DFT results

We ran DFT-HSE06 on orthorhombic NiSi (nickel monosilicide) [Pmmn, orthorhombic] and found that its computed electronic band gap is 0.00 eV. As measured, NiSi (Pnma) has a band gap of 0 eV (metallic, no gap). When rhombohedral Pt3Pd3Ti2 [R-3m, rhombohedral] (1 + 1 superlattice) is calculated with DFT-HSE06, the computed electronic band gap is 0.00 eV. When a free-standing 2D crystal of CdBr2 (cadmium bromide) (two layers, parallel, Br over a deeper Br) is calculated with PBEsol+D3, the computed electronic band gap is 2.96 eV. We ran DFT-PBEsol on orthorhombic Mo2NbZrSi2 [Pmn21, orthorhombic] and found that its computed electronic band gap is 0.00 eV.